DFT results

Within rev-vdW-DF2, TiAg (P4/mmm) is found to have a bulk modulus of 120 GPa. rhombohedral CoNiCl6 (R3m, no. 160) was studied in BEEF-vdW (remark: doubtful: it includes the strain energy of another functional's geometry), where its total-energy difference E − E(ordered P-31m) equals 0.876 meV per atom. Within PET-MAD-S 1.6 (machine-learned potential), monoclinic KLiZn3O4 (Cm, no. 8) (under biaxial strain of +1.5% in the (001) plane) is found to have a strain energy per atom of 2.221 meV per atom and a mean in-plane stress σ_∥ (positive = tensile) of 1.904 GPa. monoclinic Lu6Se5 (C2/m, no. 12) (under biaxial strain of -0.8% in the (001) plane) was studied in PET-OMat-S (machine-learned potential), where its average volume per atom equals 23.4 Å3/atom. Within HSE06, CoNiCu9Al (P3m1) is found to have a density of states N(E) averaged over approximately E_F ± 0.4 eV of 0.257 states/eV per atom, a degree of spin polarisation around E_F of -0.71 % and a highest spin magnetic moment among all atomic sites of 1.989 μ_B. CoIn3 (P42/mnm) (+1.5% uniaxial strain along [110]) was studied in optPBE-vdW (remark: doubtful: the average over energy may be far from the value at the Fermi level itself, and can even change the other way), where its density of states N(E) averaged over approximately E_F ± 0.4 eV equals 0.465 states/eV per atom. V5MnFe4 (P4/mmm) (-1.5% biaxial strain in the (001) plane) was studied in PBEsol, where its density of states N(E) averaged over approximately E_F ± 0.2 eV equals 1.157 states/eV per atom, its degree of spin polarisation around E_F equals 54.58 %, its highest spin magnetic moment among all atomic sites equals 0.912 μ_B, its strain energy per atom equals 4.389 meV per atom and its mean in-plane stress σ_∥ (positive = tensile) equals -3.943 GPa. monoclinic Ba4Ru2SO7 (C2/m, no. 12) was studied in r2SCAN+rVV10, where its heat of formation equals -2.11 eV/atom. Within LDA, TiOsFeAl (F-43m) (+2.4% biaxial strain in the (001) plane) is found to have an orbital magnetic moment of the most magnetic element of 0.057 μ_B, a strain energy per atom of 15.90 meV per atom and a mean in-plane stress σ_∥ (positive = tensile) of 8.269 GPa. Within optB86b-vdW, Hf4AlC2Se (P-6m2) (+1.5% biaxial strain in the (0001) plane, other dimensions held) is found to have a density of states N(E) averaged over approximately E_F ± 0.2 eV of 0.197 states/eV per atom. monoclinic CaBiSe2Br (C2/m, no. 12) (+1.5% (001) biaxial strain, out-of-plane dimension fixed) was studied in AM05, where its calculated lowest direct band-gap energy E_dir equals 1.650 eV. Within RPA@r2SCAN, tetragonal Sr2AlNbO6 (P4/mmm, no. 123) (P4/mmm ordering, 67% unlike pairs) is found to have a total-energy difference E − E(ordered Fm-3m) of 45.78 meV per atom.